[r2SCAN] Mg8Pt2Bi3 intermetallic (Cmmm): density of states within about 0.4 eV of the Fermi level = 0.284 states/eV per atom
[HSE03] VPd2Zn intermetallic (P4/mmm), (110) face, film 5.8 angstroms in thickness: work function = 4.5 eV
[LDA+U] fluorite PuO2 (remark: doubtful): density of states within about 0.4 eV of the Fermi level = 0.766 states/eV per atom, spin polarisation near the Fermi level = 100 %
[PBEsol] Y2HfP3 (I4/mmm): computed band gap = 0.0 eV
[r2SCAN] ZrMoO5 (C2/c), Cl substituting for O (site 2 of 3), 1 in 20 (remark: doubtful: the result may have an error that comes from the set-up or the analysis): largest spin moment on one atom = 0.463 μB
[MACE-MPA-0 (machine-learned potential)] LaIrAl2 intermetallic (R3m), (11-20) face, film 6.5 angstroms in thickness: surface energy = 1.2 J/m²
[WC] Mg2La3In4 intermetallic (C2/m), neutral vacancy on the La sublattice (V_{La}) (site 2 of 2), supercell of 36 atoms: density of states within about 0.4 eV of the Fermi level = 0.709 states/eV per atom
[r2SCANh] In6AlP7 (Cm): computed widest gap near the Fermi level = 1.803 eV, computed gap between filled and empty levels = 1.803 eV
[rMGGAC] W6IrAl intermetallic (Pm-3): density of states within about 0.4 eV of the Fermi level = 0.712 states/eV per atom
[LAK] In2Al3P2As3 (Cm), S replacing P (S_{P}) (next to 4 Al), substituted fraction x = 1/6: computed widest gap near the Fermi level = 1.137 eV, computed gap between filled and empty levels = 0.000 eV
[rVV10] Ta4Mo, (001) film, about 8 Å thick ({100} on the underlying cubic axes), with Zr for the outermost Ta: work function = 4.0 eV
[r2SCAN] titanium vanadium germanide Ti4VGe3 (C2/c), W replacing vanadium (W_{V}), substituted fraction x = 1/4: substitution energy = 0.5 eV
[PBEsol] strontium gold tin sulfide SrAu2SnS4 (I222): hole mass (harmonic mean over directions) = 0.544 m_e, shear modulus (Hill average) = 6.16 GPa, Young's modulus (Hill average) = 17.28 GPa, Poisson's ratio (Hill average) = 0.403, longitudinal speed of sound in a polycrystal = 2.477 km/s, transverse speed of sound in a polycrystal = 0.999 km/s
[r2SCAN] MgHg4O5 (I4/m): density of states within about 0.4 eV of the Fermi level = 0.228 states/eV per atom
[r2SCAN+rVV10] Ti7WC6N2 (Pm), Hf replacing Ti (Hf_{Ti}) (site 1 of 7), substituted fraction x = 1/14: density of states within about 0.4 eV of the Fermi level = 0.295 states/eV per atom
[PBEsol] lanthanum palladium nickel antimonide La2PdNiSb2 (P-6m2), (11-20) face, film 6.7 angstroms in thickness: surface energy = 1.2 J/m²
[PBEsol] uranium copper arsenide UCuAs2 (P4/nmm), (100) face, film 3.9 angstroms in thickness: mean distance to the nearest neighbour = 2.562 Å, distance between the film's outermost nuclei = 2.807 Å, shortest distance between two atoms = 2.399 Å
[PBEsol] LaAuS2 (C2/m), (010) surface, 11.5 Å film: surface energy = 0.5 J/m²
[LDA] Heusler MnCo2Si (Fm-3m): density of states within about 0.4 eV of the Fermi level = 0.492 states/eV per atom, spin polarisation near the Fermi level = 29.29 %, largest spin moment on one atom = 2.838 μB [measured: ordered moment 3.6 μB (L21, for Mn)]
[N12] iron cobalt nitride FeCo3N (R-3m): density of states within about 0.4 eV of the Fermi level = 1.022 states/eV per atom, spin polarisation near the Fermi level = -66.04 %, largest spin moment on one atom = 2.971 μB
[r2SCAN] TiNbMnRu (P4mm), (110) surface, 15.0 Å film: surface energy = 2.8 J/m²
[r2SCAN] Zr2TiRh3 intermetallic (Immm), (001) face, film 21.9 angstroms in thickness: work function = 3.9 eV
[r2SCAN] Al3PAs2 (C2), neutral P vacancy, 48-atom cell, from the pure elements: defect formation energy = 4.7 eV
[r2SCAN] barium zirconium oxide BaZrO3 (I4/mcm), Ir replacing Zr (Ir_{Zr}), substituted fraction x = 1/6: substitution energy = 8.9 eV